[PBEsol on rescaled r2SCAN geometries] Ir (space group Fm-3m), cleavage through a sheet of Pb on Ir sites in the (111) plane, 3.91 Pb per nm² or 1 per 4 primitive cells of the plane, neutral cell, cut between atomic planes 2.22 Å apart (remark: not checked against measurements): change in unrelaxed cleavage energy per Pb atom with respect to the pristine crystal = -1.82 eV, peak cohesive stress in unrelaxed cleavage, approximated by the stress at r2SCAN's peak-stress opening = 34.5 GPa, relative change in maximum cleavage stress with respect to the pristine crystal, estimated at the separation where the r²SCAN traction peaks = -23.0 %